First-principles data

formula & symmetry & system & functional & electron effective mass [m0] \\
\hline
PtSeO4 & #63 & at 7.5 GPa & r2SCAN+rVV10 & 0.54 \\
BiCrCl6 & #5 & - & r2SCAN+rVV10 & 2.17 \\